Calculated properties

According to TASK on r2SCAN geometries, MgZnO₂:Hf (Pmc2₁, No. 26) with Hf substituting for 3.12% of the Zn (6.6×10²⁰ cm⁻³) (ordered alloy, periodic dopants in charge state q = 0, undoped lattice parameters from r2SCAN, w/o SOC) (remark: not checked against measurements) has a doped-to-undoped conduction band velocity ratio at the filling level for one electron per dopant, corrected for supercell band folding of 0.90, a Bloch spectral weight of the unfolded CB where E_F would lie if each dopant donated one electron of 72 %, a projection of the conduction band onto Hf atoms at the Fermi energy for one electron per dopant atom of 1.3 % and a fraction of the conduction band on the replaced host atom prior to doping, at the filling level for one electron per dopant of 1.1 %.
According to LAK on r2SCAN geometries, GaAs (F-43m) at a substitutional Ca doping level of 3.4×10²⁰ cm⁻³ (Ga-site dopant fraction x = 1.56%) (periodic dopants in charge state q = 0, undoped lattice parameters from r2SCAN, w/o SOC) (remark: not checked against measurements; the mass is rough, as the band is strongly mixed) has a band velocity at E_F normalised to the undoped value after correction for band folding by the dopant array of 0.71.
According to DFT-r2SCAN, InSb (F-43m) at a substitutional Hg doping level of 4.5×10²⁰ cm⁻³ (In-site dopant fraction x = 3.12%) (neutral dopants in a periodic supercell, lattice constants fixed at the undoped r2SCAN+rVV10 values, without SOC) (remark: not checked against measurements) has a band velocity at E_F normalised to the undoped value after correction for band folding by the dopant array of 1, a band-unfolding weight on the Fermi surface of 93 %, a proportion of the band's wavefunction weight on Hg sites at E = E_F of 2.4 % and a projected weight of the undoped band on the atom to be replaced, at the Fermi surface of 0.7 %.
According to DFT-r2SCAN, InSb (F-43m) at a substitutional S doping level of 2.3×10²⁰ cm⁻³ (Sb-site dopant fraction x = 1.56%) (neutral dopants in a periodic supercell, lattice constants fixed at the undoped r2SCAN+rVV10 values, without SOC) (remark: not checked against measurements; the band is ill-defined at some k-points) has a band velocity at E_F normalised to the undoped value after correction for band folding by the dopant array of 0.99, a band-unfolding weight on the Fermi surface of 94 %, a proportion of the band's wavefunction weight on S sites at E = E_F of 1.2 % and a projected weight of the undoped band on the atom to be replaced, at the Fermi surface of 0.7 %.
At the HSE06 on r2SCAN+rVV10 geometries level, P-substituted γ-InSe (R3m, 3.12% P on the Se site, 5.3×10²⁰ cm⁻³) (no SOC, bulk layered, periodic neutral dopants at the undoped r2SCAN+rVV10 lattice constants, 3m site beside 3 In, lower half of the layer in z) (remark: not checked against measurements; another form is close in energy, and other methods may prefer it; the mass is rough, as the band is strongly mixed) shows a band velocity at E_F normalised to the undoped value after correction for band folding by the dopant array of 1.01.
At the TASK on r2SCAN geometries level, wurtzite-structure CdS (P6₃mc) with an Al concentration of 1.2×10²¹ cm⁻³, i.e. 6.25% of the Cd replaced (neutral dopants in a periodic supercell, lattice constants fixed at the undoped r2SCAN+rVV10 values, without SOC) (remark: not checked against measurements) shows a band velocity at E_F normalised to the undoped value after correction for band folding by the dopant array of 0.98, a band-unfolding weight on the Fermi surface of 93 %, a proportion of the band's wavefunction weight on Al sites at E = E_F of 2.1 % and a projected weight of the undoped band on the atom to be replaced, at the Fermi surface of 3.2 %.
According to TASK on r2SCAN geometries, InAs (F-43m) with Sn on 3.12% of the As sites (5.6×10²⁰ cm⁻³) (periodic array of neutral dopants, at the undoped r2SCAN+rVV10 lattice, no spin-orbit coupling) (remark: not checked against measurements; the mass is rough, as the band is strongly mixed) has a band velocity at E_F normalised to the undoped value after correction for band folding by the dopant array of 1.
At the DFT-r2SCAN level, AlSb (F-43m) at a substitutional Zn doping level of 5.4×10²⁰ cm⁻³ (Al-site dopant fraction x = 3.12%) (neutral dopants in a periodic supercell, lattice constants fixed at the undoped r2SCAN+rVV10 values, without SOC) (remark: not checked against measurements) shows a band velocity at E_F normalised to the undoped value after correction for band folding by the dopant array of 1, a band-unfolding weight on the Fermi surface of 92 %, a proportion of the band's wavefunction weight on Zn sites at E = E_F of 2.0 % and a projected weight of the undoped band on the atom to be replaced, at the Fermi surface of 0.4 %.